DFT results

crystal	space group	functional	formation energy from the elements [eV/atom]
RbMgScCl$_{6}$	No. 149	PET-OMAD-S (machine-learned potential)	-2.09